First-principles data

compound; space group; functional; volume [Å³ per atom]
orthorhombic La₂YIrO₇; No. 40; DFT-r2SCAN; 13.9
tetragonal Fe₃GaAl₂; No. 123; DFT-PBEsol; 11.5
orthorhombic RbAgO₂; No. 63; optPBE-vdW; 21.6
H3CdSBr3; P1; MACE-MPA-0+D3(BJ) (machine-learned potential); 23.7
BaPdIn; P213; PET-OMat-S (machine-learned potential); 32.2
K2SiF2Br2Cl2; Fmmm; DFT-HSE06; 25.8
tetragonal HfFeIr₂Co₂Ga₂; No. 115; DFT-PBEsol; 13.3
monoclinic BiSeCl; No. 11; DFT (LDA); 27.8
tetragonal ZnGa₂Se₂S₂; No. 111; DFT (LDA); 21.4
tetragonal Co₂PtPdSi₂; No. 115; MACE-MPA-0 (machine-learned potential); 13.9
rhombohedral Zr₂VCu₃; No. 166; AM05; 14.9
rhombohedral Au₄Zn; No. 166; r2SCAN+D4; 16.7
orthorhombic CoGa₂; No. 63; DFT-r2SCAN; 13.4
monoclinic Zn₂CdIn₃P₃Se₃; No. 8; PET-MAD-S 1.6 (machine-learned potential); 25.3
monoclinic Pt₃Sn₄; No. 12; DFT-r2SCAN; 20.9
monoclinic Bi₅SbS₃Te₆; No. 8; DFT (LDA); 30.3